First-principles data

W2NbCN2 (space group P-6m2, hexagonal); PET-MAD-S 1.6 (machine-learned potential); stiffness matrix element C44 178.4 GPa
ReK2ICl5 (space group I4mm, tetragonal); AM05 (remark: doubtful: it includes the strain energy of another functional's geometry); E_form -1.1 eV atom⁻¹
Hg2MgSeTe2 (space group I-4m2), (100) surface, 6.9 Å film; HSE06 hybrid DFT; calculated bandgap energy 1.5 eV
Fe5MnSe6 (space group P-3m1, trigonal); DFT-LDA; unit-cell parameter a 3.484 angstrom; unit-cell parameter c 15.51 angstrom